* free-standing (111) slab of polar orthorhombic (Pca21) ZrO2 with 5 cation layers, polar c axis, 1 O replaced by N on the positive surface and 1 by F on the negative surface per 46 Å² cell: r²SCAN+rVV10 (remark: not checked against measurements) mean bond length of N bound to 4 cations (inside the film) 2.14 Å, mean Bader charge of N bound to 4 cations (inside the film) -1.64 e
* a free-standing (112) film of 8 cation layers cut from tetragonal (P42/nmc) Hf0.5Zr0.5O2, indexed on a 3.6 × 3.6 × 5.2 Å cell, Hf and Zr in alternate planes, with 3 × (O replaced by NH) on each face per 37 Å² cell: r²SCAN+rVV10 (remark: not checked against measurements) mean bond length of N bound to 4 cations (inside the film) 2.16 Å, mean Bader charge of N bound to 4 cations (inside the film) -1.68 e
* a free-standing (110) film of 12 cation layers cut from rock salt (Fm-3m) AlN, bare: r²SCAN+rVV10 (remark: not checked against measurements) mean surface M–(μ_4-N) bond distance 1.97 Å, average net atomic charge (Bader) of surface nitrogen with 4 cation neighbors -2.27 e
* a free-standing (110) film of 5 cation layers cut from rock salt (Fm-3m) GaN, bare: r²SCAN+rVV10 (remark: not checked against measurements; it may have no barrier to the lower form; only metastable) mean surface M–(μ_4-N) bond distance 2.05 Å, average net atomic charge (Bader) of surface nitrogen with 4 cation neighbors -1.44 e
* freestanding HfO2 membrane with (-111) faces and 5 cation layers, derived from the monoclinic P21/c polymorph, 4 O replaced by NH on each surface per 44 Å² cell: r²SCAN+rVV10 (remark: not checked against measurements) mean surface M–(μ_4-N) bond distance 2.12 Å, average net atomic charge (Bader) of surface nitrogen with 4 cation neighbors -1.70 e, mean bond distance from surface NH to its 3 neighbouring cations 2.25 Å, average Bader charge of surface NH bonded to 3 cations -1.25 e, mean bond distance from surface NH2 to its 2 neighbouring cations 2.30 Å, average Bader charge of surface NH2 bonded to 2 cations -0.64 e